Computed values

* Tl2Cu6SeS3 (Cm): HSE06 hybrid DFT directionally averaged hole effective mass (harmonic mean) 0.588 m_0, formation energy referenced to the C2/m phases of TlCu3Se2 and TlCu3S2 4.443 meV atom⁻¹
* RbKTl2Ag4Te4 (C2/m): DFT (PBEsol) density 6.758 g cm⁻³, average nearest-neighbor distance 2.991 Å, lattice parameter along the a axis 20.44 Å, cell parameter along the b axis 4.725 Å, unit-cell edge length c 8.182 Å, interaxial angle β in the conventional cell 113.5 °
* Sr5Al (R32): MS-B86bl (remark: doubtful: it includes the strain energy of another functional's geometry) enthalpy of formation 0.17 eV/atom
* Sc3In3GaN7 (R3m): HSE06 hybrid DFT calculated energy band gap 2.16 eV
* Sr2Lu2AgAuS6 (Amm2): r2SCAN meta-GGA Ag–neighbour distance averaged over the 4 closest atoms 2.494 Å
* RbNa4CuO2Se (P4/mmm): DFT (PBEsol) directionally averaged hole effective mass (harmonic mean) 1.503 m_0, Voigt–Reuss–Hill shear modulus 15.80 GPa, polycrystalline Young's modulus (Hill) 40.99 GPa, C11 56.75 GPa, C12 22.05 GPa
* VMoF6 (R-3), [11-20] axis strained by +2.25%, remaining dimensions unchanged: HSE06 hybrid DFT calculated energy band gap 2.46 eV
* IrSnSe4 (C2/m), -1.6% (100) biaxial strain: r2SCAN+D3(BJ) (remark: without LO-TO splitting) highest-frequency Γ mode without LO–TO splitting 227 cm^-1